BaCuP in P6₃/mmc, #194 by HSE (remark: without LO-TO splitting) → maximum zone-center phonon frequency (no LO-TO splitting) 227 cm-1